Computed values

When rutile VO2 (P42/mnm) is calculated with r2SCAN+U, the rms displacement at 298 K (V, c) is 0.069 Å, the rms displacement at 298 K (V, perpendicular to c) is 0.068 Å, the rms displacement at 298 K (O, c) is 0.070 Å and the rms displacement at 298 K (O, perpendicular to c) is 0.073 Å. When Sr2NI (R-3m) is calculated with r2SCAN+rVV10, the rms displacement at 298 K (Sr, c) is 0.091 Å, the rms displacement at 298 K (Sr, perpendicular to c) is 0.094 Å, the rms displacement at 298 K (N, c) is 0.105 Å, the rms displacement at 298 K (N, perpendicular to c) is 0.099 Å, the rms displacement at 298 K (I, c) is 0.102 Å and the rms displacement at 298 K (I, perpendicular to c) is 0.104 Å.